Simulation summary

tetragonal Cu2YB2C (I4/mmm) by r2SCAN meta-GGA => unscreened Drude plasma frequency ħω_p 5.14 eV, lowest principal unscreened plasma frequency 4.51 eV, energy of the lowest plasmon mode 18.06 eV, solar absorptivity of the opaque material 46 %, daylight transmission at 10 nm thickness 39 %, hyperbolic spectral bandwidth Δ(ħω) 0.00 eV
orthorhombic RuZrP by r2SCAN meta-GGA => unscreened Drude plasma frequency ħω_p 2.93 eV, lowest principal unscreened plasma frequency 2.67 eV, energy of the lowest plasmon mode 21.28 eV, solar absorptivity of the opaque material 48 %, daylight transmission at 10 nm thickness 21 %, hyperbolic spectral bandwidth Δ(ħω) 0.00 eV
orthorhombic AuMoTi3 (Cmcm) by r2SCAN meta-GGA => unscreened Drude plasma frequency ħω_p 2.43 eV, lowest principal unscreened plasma frequency 1.35 eV, energy of the lowest plasmon mode 13.72 eV, plasmonic figure of merit −ε′/ε″ at 633 nm 0.02, solar absorptivity of the opaque material 37 %, daylight transmission at 10 nm thickness 14 %
cubic OsBaO3 by r2SCAN meta-GGA => unscreened Drude plasma frequency ħω_p 3.03 eV, energy of the lowest plasmon mode 1.58 eV, width of the transparency window above the plasmon 1.79 eV, solar absorptivity of the opaque material 57 %, daylight transmission at 10 nm thickness 93 %, avg. Im ε_inter for λ from 800 to 2500 nm 14
La6BiP2S3 (C2/m) by r2SCAN+rVV10 => unscreened Drude plasma frequency ħω_p 3.24 eV, lowest principal unscreened plasma frequency 2.72 eV, energy of the lowest plasmon mode 1.42 eV, width of the transparency window above the plasmon 0.15 eV, solar absorptivity of the opaque material 61 %, daylight transmission at 10 nm thickness 60 %
tetragonal GaNbRh2 (I4/mmm) by r2SCAN meta-GGA => unscreened Drude plasma frequency ħω_p 3.32 eV, lowest principal unscreened plasma frequency 2.41 eV, energy of the lowest plasmon mode 14.64 eV, solar absorptivity of the opaque material 45 %, daylight transmission at 10 nm thickness 17 %, hyperbolic spectral bandwidth Δ(ħω) 0.00 eV
tetragonal CdNd2Ge2 (P4/mbm) by r2SCAN meta-GGA => unscreened Drude plasma frequency ħω_p 2.70 eV, lowest principal unscreened plasma frequency 2.48 eV, energy of the lowest plasmon mode 14.03 eV, solar absorptivity of the opaque material 51 %, daylight transmission at 10 nm thickness 21 %, hyperbolic spectral bandwidth Δ(ħω) 0.00 eV
tetragonal Zn4ZrMg3 (P4/mmm) by r2SCAN meta-GGA => unscreened Drude plasma frequency ħω_p 5.26 eV, lowest principal unscreened plasma frequency 4.45 eV, energy of the lowest plasmon mode 13.44 eV, plasmonic figure of merit −ε′/ε″ at 633 nm 0.21, solar absorptivity of the opaque material 38 %, daylight transmission at 10 nm thickness 20 %
cubic Hf4BN3 (Pm-3m) by r2SCAN meta-GGA => unscreened Drude plasma frequency ħω_p 5.73 eV, energy of the lowest plasmon mode 18.94 eV, plasmonic figure of merit −ε′/ε″ at 633 nm 0.27, solar absorptivity of the opaque material 39 %, daylight transmission at 10 nm thickness 44 %, avg. Im ε_inter for λ from 800 to 2500 nm 26
V2W7 (P-3m1) by r2SCAN meta-GGA => unscreened Drude plasma frequency ħω_p 6.39 eV, lowest principal unscreened plasma frequency 6.18 eV, energy of the lowest plasmon mode 10.75 eV, plasmonic figure of merit −ε′/ε″ at 633 nm 0.04, solar absorptivity of the opaque material 37 %, daylight transmission at 10 nm thickness 19 %
hexagonal Ga3Rh2RuMg3 (P-62m) by r2SCAN meta-GGA => unscreened Drude plasma frequency ħω_p 4.60 eV, lowest principal unscreened plasma frequency 3.87 eV, energy of the lowest plasmon mode 16.59 eV, plasmonic figure of merit −ε′/ε″ at 633 nm 0.22, solar absorptivity of the opaque material 37 %, daylight transmission at 10 nm thickness 27 %
monoclinic Mg7Sr3Ge4 (C2/m) by r2SCAN meta-GGA => unscreened Drude plasma frequency ħω_p 2.05 eV, lowest principal unscreened plasma frequency 1.73 eV, energy of the lowest plasmon mode 12.31 eV, solar absorptivity of the opaque material 49 %, daylight transmission at 10 nm thickness 22 %, hyperbolic spectral bandwidth Δ(ħω) 0.00 eV
orthorhombic BiSnAg6 (Pmm2) by r2SCAN meta-GGA => unscreened Drude plasma frequency ħω_p 4.93 eV, lowest principal unscreened plasma frequency 4.52 eV, energy of the lowest plasmon mode 10.44 eV, plasmonic figure of merit −ε′/ε″ at 633 nm 0.49, solar absorptivity of the opaque material 33 %, daylight transmission at 10 nm thickness 21 %
HfZr2Ni9 (P4/mmm) by r2SCAN meta-GGA => unscreened Drude plasma frequency ħω_p 2.22 eV, lowest principal unscreened plasma frequency 2.15 eV, energy of the lowest plasmon mode 15.27 eV, solar absorptivity of the opaque material 40 %, daylight transmission at 10 nm thickness 9 %, hyperbolic spectral bandwidth Δ(ħω) 0.00 eV
CaCu8As4 (I4/m) by r2SCAN meta-GGA => unscreened Drude plasma frequency ħω_p 3.40 eV, lowest principal unscreened plasma frequency 2.57 eV, energy of the lowest plasmon mode 16.33 eV, solar absorptivity of the opaque material 51 %, daylight transmission at 10 nm thickness 27 %, hyperbolic spectral bandwidth Δ(ħω) 0.00 eV
cubic IrCoHf2 (Fm-3m) by r2SCAN meta-GGA => unscreened Drude plasma frequency ħω_p 3.14 eV, energy of the lowest plasmon mode 16.14 eV, solar absorptivity of the opaque material 49 %, daylight transmission at 10 nm thickness 24 %, avg. Im ε_inter for λ from 800 to 2500 nm 25
cubic Ni7Mn (Fm-3m) by r2SCAN meta-GGA => unscreened Drude plasma frequency ħω_p 6.54 eV, energy of the lowest plasmon mode 11.69 eV, plasmonic figure of merit −ε′/ε″ at 633 nm 0.47, solar absorptivity of the opaque material 31 %, daylight transmission at 10 nm thickness 22 %, avg. Im ε_inter for λ from 800 to 2500 nm 30
trigonal ZnCu2Sc3 (P-3m1) by r2SCAN meta-GGA => unscreened Drude plasma frequency ħω_p 4.44 eV, lowest principal unscreened plasma frequency 4.21 eV, energy of the lowest plasmon mode 13.16 eV, plasmonic figure of merit −ε′/ε″ at 633 nm 0.09, solar absorptivity of the opaque material 44 %, daylight transmission at 10 nm thickness 45 %
orthorhombic Au3AgAc2 (Pmm2) by r2SCAN meta-GGA => unscreened Drude plasma frequency ħω_p 4.93 eV, lowest principal unscreened plasma frequency 4.03 eV, energy of the lowest plasmon mode 11.84 eV, plasmonic figure of merit −ε′/ε″ at 633 nm 1.4, solar absorptivity of the opaque material 31 %, daylight transmission at 10 nm thickness 45 %
orthorhombic Gd5Si4 (Pnma) by r2SCAN meta-GGA => unscreened Drude plasma frequency ħω_p 1.37 eV, lowest principal unscreened plasma frequency 1.10 eV, energy of the lowest plasmon mode 14.32 eV, solar absorptivity of the opaque material 55 %, daylight transmission at 10 nm thickness 27 %, hyperbolic spectral bandwidth Δ(ħω) 0.00 eV
hexagonal ZnPt3SrB (P6/mmm) by r2SCAN meta-GGA => unscreened Drude plasma frequency ħω_p 4.78 eV, lowest principal unscreened plasma frequency 3.92 eV, energy of the lowest plasmon mode 13.04 eV, plasmonic figure of merit −ε′/ε″ at 633 nm 0.43, solar absorptivity of the opaque material 40 %, daylight transmission at 10 nm thickness 29 %
Ag2Au8Sb (P4/mmm) by r2SCAN meta-GGA => unscreened Drude plasma frequency ħω_p 6.34 eV, lowest principal unscreened plasma frequency 6.17 eV, plasmonic figure of merit −ε′/ε″ at 633 nm 1.2, solar absorptivity of the opaque material 22 %, daylight transmission at 10 nm thickness 35 %, hyperbolic spectral bandwidth Δ(ħω) 0.00 eV
1T-TiLiS2 by r2SCAN meta-GGA => unscreened Drude plasma frequency ħω_p 2.31 eV, lowest principal unscreened plasma frequency 1.14 eV, energy of the lowest plasmon mode 1.50 eV, width of the transparency window above the plasmon 0.64 eV, solar absorptivity of the opaque material 68 %, daylight transmission at 10 nm thickness 72 %
tetragonal Al2AuPd2 (P4/mbm) by r2SCAN meta-GGA => unscreened Drude plasma frequency ħω_p 5.33 eV, lowest principal unscreened plasma frequency 4.87 eV, energy of the lowest plasmon mode 12.10 eV, solar absorptivity of the opaque material 41 %, daylight transmission at 10 nm thickness 31 %, hyperbolic spectral bandwidth Δ(ħω) 0.00 eV
hexagonal In9Ru2Ba (P6/mmm) by r2SCAN meta-GGA => unscreened Drude plasma frequency ħω_p 3.23 eV, lowest principal unscreened plasma frequency 2.95 eV, energy of the lowest plasmon mode 11.85 eV, solar absorptivity of the opaque material 44 %, daylight transmission at 10 nm thickness 16 %, hyperbolic spectral bandwidth Δ(ħω) 0.00 eV
tetragonal Pd9Ta2Mg (I4/mmm) by r2SCAN meta-GGA => unscreened Drude plasma frequency ħω_p 3.32 eV, lowest principal unscreened plasma frequency 2.71 eV, energy of the lowest plasmon mode 9.29 eV, solar absorptivity of the opaque material 41 %, daylight transmission at 10 nm thickness 13 %, hyperbolic spectral bandwidth Δ(ħω) 0.00 eV
monoclinic Ga8Zn3Sr3 (C2/m) by r2SCAN meta-GGA => unscreened Drude plasma frequency ħω_p 4.49 eV, lowest principal unscreened plasma frequency 3.63 eV, energy of the lowest plasmon mode 12.59 eV, plasmonic figure of merit −ε′/ε″ at 633 nm 0.57, solar absorptivity of the opaque material 32 %, daylight transmission at 10 nm thickness 21 %
tetragonal GaRu5Mo2B2 (P4/mbm) by r2SCAN meta-GGA => unscreened Drude plasma frequency ħω_p 3.25 eV, lowest principal unscreened plasma frequency 1.38 eV, energy of the lowest plasmon mode 9.45 eV, solar absorptivity of the opaque material 41 %, daylight transmission at 10 nm thickness 15 %, hyperbolic spectral bandwidth Δ(ħω) 0.00 eV
tetragonal Ga3ZnRh4Ca2 (P-4m2) by r2SCAN meta-GGA => unscreened Drude plasma frequency ħω_p 3.71 eV, lowest principal unscreened plasma frequency 3.00 eV, energy of the lowest plasmon mode 12.97 eV, plasmonic figure of merit −ε′/ε″ at 633 nm 0.41, solar absorptivity of the opaque material 37 %, daylight transmission at 10 nm thickness 28 %
IrPt5 (C2/m) by r2SCAN meta-GGA => unscreened Drude plasma frequency ħω_p 6.39 eV, lowest principal unscreened plasma frequency 5.43 eV, plasmonic figure of merit −ε′/ε″ at 633 nm 1.1, solar absorptivity of the opaque material 19 %, daylight transmission at 10 nm thickness 15 %, hyperbolic spectral bandwidth Δ(ħω) 0.00 eV
orthorhombic SnInMgY (Pmmm) by r2SCAN meta-GGA => unscreened Drude plasma frequency ħω_p 5.83 eV, lowest principal unscreened plasma frequency 5.65 eV, energy of the lowest plasmon mode 12.90 eV, plasmonic figure of merit −ε′/ε″ at 633 nm 0.49, solar absorptivity of the opaque material 34 %, daylight transmission at 10 nm thickness 21 %
tetragonal ZnPd4Sr2Sb3 (P-4m2) by r2SCAN meta-GGA => unscreened Drude plasma frequency ħω_p 4.22 eV, lowest principal unscreened plasma frequency 3.25 eV, energy of the lowest plasmon mode 12.25 eV, plasmonic figure of merit −ε′/ε″ at 633 nm 0.46, solar absorptivity of the opaque material 42 %, daylight transmission at 10 nm thickness 45 %